We ran DFT (LDA) on LaPtGe in P6_3/mmc and found that its density of states within about 0.2 eV of the Fermi level is 0.947 states/eV per atom.
When Sc8S5O7 in C2 is calculated with vdW-DF-cx, the calculated smallest direct gap is 1.638 eV.